Calculated properties

## CaMn2O4 (Pbcm), at 600 K
r2SCAN+U results
median mean free path Λ of thermal energy carriers: 7.7 nm
median phonon group velocity (heat-carrying modes): 3.5 km/s
median phonon scattering time for heat-carrying modes: 2.0 ps

## hexagonal LiMg4Os2H13 (#194)
r2SCAN results
dNN(Os–H): 1.68 Å
dNN(Mg–H): 1.85 Å
dNN(Li–H): 2.13 Å

## cubic Al4SbAs3 (#215), n-type conduction
r2SCAN + SOC results
max. power factor/τ (Seebeck magnitude ≥ 100 μV/K, T = 900 K): 9.2 ×10¹⁰ W/(m K² s)

## perovskite YTiO3
r2SCAN+U results
vibrational Helmholtz free energy at 50 K: 63 meV atom⁻¹
vibrational Helmholtz free energy at 100 K: 62 meV atom⁻¹
vibrational Helmholtz free energy at 200 K: 54 meV atom⁻¹
vibrational Helmholtz free energy at 298 K: 38 meV atom⁻¹
vibrational Helmholtz free energy at 600 K: -47 meV atom⁻¹
vibrational Helmholtz free energy at 1000 K: -216 meV atom⁻¹

## orthorhombic BaS3 (#18), temperature: 300 K
r2SCAN+rVV10 results
frequency ω at which the normalized cumulative κL of 100 nm grains reaches 50%: 43 1/cm
frequency ω at which the normalized cumulative κL of 100 nm grains reaches 90%: 122 1/cm

## orthorhombic Zn3Ti2O7 (#36)
r2SCAN results
stiffness coefficient c44: 61.4 GPa
stiffness coefficient c55: 72.4 GPa
stiffness coefficient c66: 87.3 GPa

## wurtzite-stannite Cu2MnGeS4
r2SCAN and PBEsol+U results
strongest IR peak position: 366 1/cm
intensity of the strongest IR band: 257 km/mol
total IR intensity: 1579 km/mol
highest polar longitudinal optical phonon frequency: 391 1/cm

## rhombohedral Au5Sn (#155)
r2SCAN results
temperature coefficient of resistivity at 300 K: 0.34 % per K
77 K resistivity: 3.8 μΩ cm
resistivity of a 8 nm nanowire along the most favorable of the three axes at 300 K: 26 μΩ cm
current-weighted MFP at 300 K: 8.0 nm
Drude lifetime τD at T = 300 K: 6.8 fs
electronic thermal conductivity LσT at 300 K (Wiedemann–Franz): 45 W/(m·K)